ordered Hf0.5Zr0.5O2 in Pc, no. 7, Y_Hf–Sc_Hf complex, polar orthorhombic phase, Hf and Zr in alternate (001) planes, charge 0, atom: Y with 7 O at 2.16 to 2.35 Å, part of the defect / HSE06 ΔSCF on r2SCAN geometries (remark: such values missed their lab check, which had only other elements) / core-level Y 3d binding-energy shift (relative to Y on Hf's site at charge -1): -0.05 eV